Simulation summary

Y₆Ga₆Se₂S in C2/m / BEEF-vdW (remark: doubtful: it includes the strain energy of another functional's geometry) / energy of mixing from Y2Ga2Se and Y2Ga2S in the R-3m structure: 3.154 meV/atom